the gas-phase reaction [La(nPr)3]2 → 2 La(nPr)3; r²SCAN-D4//PBE0-D3(BJ) (remark: not checked against measurements); dissociation enthalpy at 298 K 172.8 kJ/mol
gas-phase reaction [GaH3]2 → 2 GaH3; ωB97M(2)//PBE0-D3(BJ) (remark: not checked against measurements); dissociation enthalpy at 298 K 104.2 kJ/mol
gas-phase reaction [Ta(NH2)5]2 → 2 Ta(NH2)5; PBE0-D3(BJ) (remark: not checked against measurements); dissociation enthalpy at 298 K 125.9 kJ/mol; reaction entropy at 298 K and 1 bar 225 J/(mol K)
the gas-phase reaction Rh2Cl2(CO)4 → 2 RhCl(CO)2; optB88-vdW//PBE0-D3(BJ) (remark: not checked against measurements); dissociation enthalpy at 298 K 216.1 kJ/mol
gas-phase reaction [Sr(OtBu)2]2 → 2 Sr(OtBu)2; ωB97M-V//PBE0-D3(BJ) (remark: not checked against measurements); dissociation enthalpy at 298 K 265.1 kJ/mol; Gibbs energy of reaction at 298 K and 1 bar 193 kJ/mol; Gibbs energy of reaction at 500 K and 1 bar 142 kJ/mol; Gibbs energy of reaction at 700 K and 1 bar 91 kJ/mol
gas-phase reaction [MgEt2]2 → 2 MgEt2; CCSD(T)//PBE0-D3(BJ) (remark: not checked against measurements); dissociation enthalpy at 298 K 117.1 kJ/mol
the gas-phase reaction Cu3I3 → 3 CuI; r²SCAN+rVV10//PBE0-D3(BJ) (remark: not checked against measurements); dissociation enthalpy at 298 K 573.7 kJ/mol
the gas-phase reaction Ru2Cl8 → 2 RuCl4; r²SCAN-D4//PBE0-D3(BJ) (remark: not checked against measurements; a ground state's spin is unsure); dissociation enthalpy at 298 K 109.2 kJ/mol
the gas-phase reaction [GeBr2]2 → 2 GeBr2; ωB97M(2)//PBE0-D3(BJ) (remark: not checked against measurements); dissociation enthalpy at 298 K 77.1 kJ/mol
gas-phase reaction [InH2(vinyl)]2 → 2 InH2(vinyl); CCSD(T)//PBE0-D3(BJ) (remark: not checked against measurements); dissociation enthalpy at 298 K 88.7 kJ/mol
the gas-phase reaction [TaCl5]2 → 2 TaCl5; ωB97M(2)//PBE0-D3(BJ) (remark: not checked against measurements); dissociation enthalpy at 298 K 74.7 kJ/mol
gas-phase reaction Mo2Cl10 → 2 MoCl5; ωB97M(2)//PBE0-D3(BJ) (remark: not checked against measurements; a ground state's spin is unsure); dissociation enthalpy at 298 K 73.9 kJ/mol
gas-phase reaction [BCl2Br]2 → 2 BCl2Br; r²SCAN-D4//PBE0-D3(BJ) (remark: not checked against measurements; the dimer is a loose pair); dissociation enthalpy at 298 K 7.7 kJ/mol
the gas-phase reaction [GaH2(SH)]2 → 2 GaH2(SH); ωB97M-V//PBE0-D3(BJ) (remark: not checked against measurements); dissociation enthalpy at 298 K 119.4 kJ/mol; Gibbs energy of reaction at 298 K and 1 bar 66 kJ/mol; Gibbs energy of reaction at 500 K and 1 bar 28 kJ/mol; Gibbs energy of reaction at 700 K and 1 bar -8 kJ/mol
the gas-phase reaction [CuH]2 → 2 CuH; ωB97M-V//PBE0-D3(BJ) (remark: not checked against measurements); dissociation enthalpy at 298 K 119.8 kJ/mol; Gibbs energy of reaction at 298 K and 1 bar 87 kJ/mol; Gibbs energy of reaction at 500 K and 1 bar 64 kJ/mol; Gibbs energy of reaction at 700 K and 1 bar 42 kJ/mol
gas-phase reaction [MgBr2]2 → 2 MgBr2; CCSD(T)//PBE0-D3(BJ) (remark: not checked against measurements); dissociation enthalpy at 298 K 160.3 kJ/mol
gas-phase reaction [Cd(NEt2)2]2 → 2 Cd(NEt2)2; ωB97M-V//PBE0-D3(BJ) (remark: not checked against measurements); dissociation enthalpy at 298 K 147.0 kJ/mol; Gibbs energy of reaction at 298 K and 1 bar 77 kJ/mol; Gibbs energy of reaction at 500 K and 1 bar 30 kJ/mol; Gibbs energy of reaction at 700 K and 1 bar -16 kJ/mol
gas-phase reaction [MoOF4]2 → 2 MoOF4; ωB97M(2)//PBE0-D3(BJ) (remark: not checked against measurements); dissociation enthalpy at 298 K 65.8 kJ/mol
gas-phase reaction [AlMe2(SH)]2 → 2 AlMe2(SH); ωB97M(2)//PBE0-D3(BJ) (remark: not checked against measurements); dissociation enthalpy at 298 K 153.2 kJ/mol
gas-phase reaction [PbBr2]2 → 2 PbBr2; CCSD(T)//PBE0-D3(BJ) (remark: not checked against measurements); dissociation enthalpy at 298 K 122.2 kJ/mol
gas-phase reaction [SnF2]2 → 2 SnF2; CCSD(T)//PBE0-D3(BJ); dissociation enthalpy at 298 K 156.7 kJ/mol
gas-phase reaction Al2(C2H5)6 → 2 Al(C2H5)3; ωB97M(2)//PBE0-D3(BJ) (remark: not checked against measurements); dissociation enthalpy at 298 K 87.9 kJ/mol
gas-phase reaction [InI]2 → 2 InI; r²SCAN-D4//PBE0-D3(BJ); dissociation enthalpy at 298 K 82.3 kJ/mol
gas-phase reaction [V(SMe)4]2 → 2 V(SMe)4; PBE0-D3(BJ) (remark: not checked against measurements; a ground state's spin is unsure); dissociation enthalpy at 298 K 126.2 kJ/mol; reaction entropy at 298 K and 1 bar 233 J/(mol K)